Computed values

Formula & Symmetry & Functional & Result \\
\hline
YB & Cmcm, #63 & r2SCAN+rVV10 & Y 4d projected DOS at the Fermi level (states/eV per Y atom) 0.88; B 2p projected DOS at the Fermi level (states/eV per B atom) 0.23 \\
Co6W7 & R-3m, #166 & DFT (r2SCAN) & W 5d projected DOS at the Fermi level (states/eV per W atom) 0.67; Co 3d projected DOS at the Fermi level (states/eV per Co atom) 0.93 \\
Al2Ag5 & C2/c, #15 & DFT (r2SCAN) & Ag 4d projected DOS at the Fermi level (states/eV per Ag atom) 0.052; Al 3p projected DOS at the Fermi level (states/eV per Al atom) 0.41 \\
AuAg2Sr3 & Cmmm, #65 & DFT (r2SCAN) & Sr 4d projected DOS at the Fermi level (states/eV per Sr atom) 1.00; Ag 4d projected DOS at the Fermi level (states/eV per Ag atom) 0.034; Au 5d projected DOS at the Fermi level (states/eV per Au atom) 0.050 \\
La6CO2N3 & C2/m & DFT (r2SCAN) & La 5d projected DOS at the Fermi level (states/eV per La atom) 0.27; La 4f projected DOS at the Fermi level (states/eV per La atom) 0.033; C 2p projected DOS at the Fermi level (states/eV per C atom) 0.13; O 2p projected DOS at the Fermi level (states/eV per O atom) 0.019; N 2p projected DOS at the Fermi level (states/eV per N atom) 0.041 \\
Rh3MgC & Pm-3m, #221 & DFT (r2SCAN) & Rh 4d projected DOS at the Fermi level (states/eV per Rh atom) 1.08; C 2p projected DOS at the Fermi level (states/eV per C atom) 0.031 \\
CaCuZn6 & P4/mmm & DFT (r2SCAN) & Ca 3d projected DOS at the Fermi level (states/eV per Ca atom) 0.57; Cu 3d projected DOS at the Fermi level (states/eV per Cu atom) 0.065; Zn 3d projected DOS at the Fermi level (states/eV per Zn atom) 0.007 \\
GaNiMgSr & R3m, #160 & DFT (r2SCAN) & Sr 4d projected DOS at the Fermi level (states/eV per Sr atom) 0.51; Ni 3d projected DOS at the Fermi level (states/eV per Ni atom) 0.54; Ga 4s projected DOS at the Fermi level (states/eV per Ga atom) 0.052; Ga 4p projected DOS at the Fermi level (states/eV per Ga atom) 0.57 \\
Zn4Mg2Sr3 & C2/m, #12 & DFT (r2SCAN) & Sr 4d projected DOS at the Fermi level (states/eV per Sr atom) 0.96; Zn 3d projected DOS at the Fermi level (states/eV per Zn atom) 0.005 \\
IrAl3 & Cmcm & DFT (r2SCAN) & Ir 5d projected DOS at the Fermi level (states/eV per Ir atom) 0.24; Al 3p projected DOS at the Fermi level (states/eV per Al atom) 0.12 \\
Sb3As2 & R-3m, #166 & r2SCAN+rVV10 & Sb 5s projected DOS at the Fermi level (states/eV per Sb atom) 0.057; Sb 5p projected DOS at the Fermi level (states/eV per Sb atom) 0.38; As 4s projected DOS at the Fermi level (states/eV per As atom) 0.052; As 4p projected DOS at the Fermi level (states/eV per As atom) 0.38 \\
V12GaAs3 & Pmmm & DFT (r2SCAN) & V 3d projected DOS at the Fermi level (states/eV per V atom) 1.21; Ga 4s projected DOS at the Fermi level (states/eV per Ga atom) 0.014; Ga 4p projected DOS at the Fermi level (states/eV per Ga atom) 0.23; As 4s projected DOS at the Fermi level (states/eV per As atom) 0.008; As 4p projected DOS at the Fermi level (states/eV per As atom) 0.066 \\
Nb3P & P42/n, #86 & DFT (r2SCAN) & Nb 4d projected DOS at the Fermi level (states/eV per Nb atom) 0.72; P 3p projected DOS at the Fermi level (states/eV per P atom) 0.097 \\
Y3Mg3IrCu2 & P-62m & DFT (r2SCAN) & Y 4d projected DOS at the Fermi level (states/eV per Y atom) 1.47; Ir 5d projected DOS at the Fermi level (states/eV per Ir atom) 0.41; Cu 3d projected DOS at the Fermi level (states/eV per Cu atom) 0.092 \\
Mg4Ag3Zn & R-3m & DFT (r2SCAN) & Ag 4d projected DOS at the Fermi level (states/eV per Ag atom) 0.024; Zn 3d projected DOS at the Fermi level (states/eV per Zn atom) 0.003 \\
SnRh3CaGe & P-6m2, #187 & DFT (r2SCAN) & Ca 3d projected DOS at the Fermi level (states/eV per Ca atom) 0.12; Rh 4d projected DOS at the Fermi level (states/eV per Rh atom) 0.46; Sn 5s projected DOS at the Fermi level (states/eV per Sn atom) 0.033; Sn 5p projected DOS at the Fermi level (states/eV per Sn atom) 0.29; Ge 4s projected DOS at the Fermi level (states/eV per Ge atom) 0.038; Ge 4p projected DOS at the Fermi level (states/eV per Ge atom) 0.29 \\